First-principles data

[HSE06] aluminium nitride (AlN), Li_Al-V_N, charge +2, spin 1/2, about Cs symmetry, nucleus: N with 4 Al at 1.89 to 1.90 Å, 2.9 Å from the atom with the most spin, mean of 2 alike: isotropic ¹⁴N hyperfine coupling a = 3.15 MHz, axial ¹⁴N hyperfine coupling b (A∥ = a + 2b) = 2.77 MHz, quadrupole coupling eQVzz/h of ¹⁴N = 0.32 MHz, field-gradient asymmetry η = 0.29, net spin on the atom (in its Voronoi cell) = 0.048 electrons, net s spin on the atom (in its PAW sphere) = 0.002 electrons